Task: estimate the HSE06 ΔSCF on r²SCAN+rVV10 geometries result for a surface O atom (bonded to 2 Si, and to Al of the adsorbate; 2.3 Å below the adsorbate-free surface's top heavy atom) beside intact adsorbed AlMe2(OiPr) on amorphous SiO2 surface with Si-CH3 species at an areal density of 4.1 nm⁻² (surface concentration Γ = 0.69 nm⁻²) (remark: its lab check passed, but had no case like this; one small patch, and a learned potential made the glass).
Answer: EB(O 1s) (adsorbate-free surface E_vac = 0, calibrated to one experimental line) 537.24 eV and O 1s BE shift from the substrate signal -0.04 eV

Q: What does PBEsol ΔSCF on r²SCAN+rVV10 geometries give for a surface O atom (bonded to 2 Hf, and to C of the adsorbate; level with the adsorbate-free surface's top heavy atom) beside intact adsorbed acetic acid on HfO2(-111) (monoclinic, clean surface) (surface concentration Γ = 0.76 nm⁻²) (remark: its lab check passed, but had no case like this; at best metastable, as a reacted form is lower)?
A: The EB(O 1s) (adsorbate-free surface E_vac = 0, calibrated to one experimental line) is 536.72 eV and the O 1s BE shift from the substrate signal is 1.07 eV.

Q: What does RPBE ΔSCF on r²SCAN+rVV10 geometries give for an O atom (bonded to 3 W of the surface; one of 3 alike) of reacted O3 (split into 3 × O (on W)) on adsorbate-free W (110) facet (surface concentration Γ = 0.88 nm⁻²) (remark: its lab check passed, but had no case like this; other products may be lower)?
A: The O 1s binding energy (referenced to the Fermi level, calibrated to one measured line) is 530.58 eV.

Task: estimate the r²SCAN ΔSCF on r²SCAN+rVV10 geometries result for a surface O atom (bonded to 3 Ru, and to Zr of the adsorbate; 0.1 Å above the adsorbate-free surface's top heavy atom) beside intact adsorbed Zr(NMe2)4 on Ru(0001), with a quarter layer of O in hcp hollows (2×2) (coverage 0.99 per nm²) (remark: its lab check passed, but had no case like this).
Answer: O 1s binding energy (referenced to the Fermi level, calibrated to one measured line) 530.39 eV

Task: estimate the PBEsol ΔSCF on r²SCAN+rVV10 geometries result for a surface O atom (bonded to H, and to C of the adsorbate; donating an H bond to O; 1.1 Å below the adsorbate-free surface's top heavy atom) beside reacted HCHO (turned into CH3O2 (with OH from the slab, on Al)) on a-Al2O3 (7.2 OH/nm²) (surface concentration Γ = 0.90 nm⁻²) (remark: one small patch, and a learned potential made the glass; the surface is metastable, as it has a lower form; other products may be lower).
Answer: EB(O 1s) (adsorbate-free surface E_vac = 0, calibrated to one experimental line) 537.65 eV and O 1s BE shift from the substrate signal 1.61 eV

Task: estimate the HSE06 ΔSCF on r²SCAN+rVV10 geometries result for an O atom (bonded to C and Si, and to Zn of the surface) of intact adsorbed Si(OEt)4 on bare non-crystalline InGaZnO4 (surface concentration Γ = 0.86 nm⁻²) (remark: its lab check passed, but had no case like this; one small patch, and a learned potential made the glass; at best metastable, as a reacted form is lower).
Answer: EB(O 1s) (adsorbate-free surface E_vac = 0, calibrated to one experimental line) 538.29 eV and O 1s BE shift from the substrate signal 2.25 eV

Task: estimate the r²SCAN ΔSCF result for an O atom (bonded to 3 Hf at 1.99 to 2.23 Å; 2.2 Å from the defect's centre; 3.8 Å into the monoclinic HfO2(010) from the electrode's outer plane) at an O vacancy (1.6 Å into the monoclinic HfO2(010) from the electrode's outer plane) in a stack of MIM structure with a monoclinic HfO2(010) dielectric, TiN(001) electrodes and 7.5 × 10¹⁴ cm⁻² of excess O (remark: atoms' shifts narrowly missed their lab check; one small model of the interface; a lower structure may be missing; the oxide's binding energies are probably too high).
Answer: O 1s binding energy relative to the Fermi level, calibrated to one measured line 530.98 eV

Q: What does r²SCAN ΔSCF on r²SCAN+rVV10 geometries give for a surface O atom (bonded to Zr, and to Zr of the adsorbate; accepting an H bond from O; 0.4 Å above the adsorbate-free surface's top heavy atom) beside the adsorbed product of the step O-Zr(NMe2)3* + H2O → O-Zr(NMe2)2(OH)* + HNMe2 (earlier: Zr(NMe2)4 binds at O-H and loses NMe2 as HNMe2) on hydroxylated monoclinic ZrO2(-111), with 4.5 bridging OH per nm² (coverage 0.75 per nm²) (remark: its lab check passed, but had no case like this; the product may have lower forms)?
A: The EB(O 1s) (adsorbate-free surface E_vac = 0, calibrated to one experimental line) is 534.58 eV, the O 1s BE shift from the substrate signal is -0.09 eV, the O 1s initial-state shift vs. the substrate line is -0.11 eV and the final-state component of the O 1s CLS (referenced to the substrate line) is 0.02 eV.

Q: What does HSE06 ΔSCF on r²SCAN+rVV10 geometries give for a surface O atom (bonded to H and Zn; accepting an H bond from O; 0.2 Å above the adsorbate-free surface's top heavy atom) beside the adsorbed product of the step O-H* + ZrCl4 → O-ZrCl3* + HCl on hydroxylated wurtzite ZnO(0001), with 5.6 bridging OH per nm² (coverage 0.92 per nm²) (remark: its lab check passed, but had no case like this; the slab has an unscreened polarization field; the slab's own field lowers the top's lines by roughly 0.2 eV against the substrate's; the product may have lower forms)?
A: The EB(O 1s) (adsorbate-free surface E_vac = 0, calibrated to one experimental line) is 534.04 eV and the O 1s BE shift from the substrate signal is 0.92 eV.

Q: What does HSE06 ΔSCF on r²SCAN+rVV10 geometries give for a surface O atom (bonded to H and Ga; accepting 2 H bonds from O; 0.6 Å below the surface's top heavy atom; one of 2 alike) of β-phase Ga2O3 (010) facet with a hydroxyl layer of 5.8 terminally bound and 5.8 bridge-bonded OH per nm² (remark: its lab check passed, but had no case like this)?
A: The O 1s BE (vs. E_vac, one-point calibration to experiment) is 536.89 eV and the O 1s BE shift from the substrate signal is 1.13 eV.